Calculated properties

| Formula | Case | Functional | Remark | Energy of reaction for ligand uptake [eV] |
|---|---|---|---|---|
| fluorinated α-Al2O3 (0001) surface with an F coverage of 10.2 nm⁻² | reaction AlBr* + F* + SiBr4(g) → AlBr2* + SiFBr3(g) at a top Al atom (originally bonded to 3 F and 3 O), rebuilt surface geometry, in-plane cell area 1.37 nm² | RPBE//r²SCAN+rVV10 | not checked against measurements; the starting site has a lower form; the surface has many rebuilt forms, and lower ones may exist | 0.00 |